Calculations on NbSe$_2$Cl$_2$ (space group C2/m, monoclinic) with HSE yield a formation energy of -1.07 eV per atom.
Calculations on Ba4PtGa2 (space group P-3m1) with r²SCAN yield a volume of 42.3 Å³ per atom.
With r²SCAN, we obtain for Li$_6$BeSi$_2$ (space group P3m1, trigonal) a volume of 13.4 Å³ per atom.
Calculations on AcAgO$_2$ (space group R$\bar{3}$m, rhombohedral) with r2SCAN+rVV10 yield a volume of 21.0 Å³ per atom.